Calculated properties

Q: What does r2SCAN+rVV10 give for yttrium-doped HfO2 in the polar Pca2_1 phase, Y on 6.25% of cation sites with compensating V_O on 1.56% of O sites ((111) film at +3% biaxial strain, one quasi-random Hf30Y2O63 cell)?
A: The mean polar displacement of the anions from their fluorite sites is 0.221 Å and the mean in-plane stress (positive if tensile) is 8.4 GPa.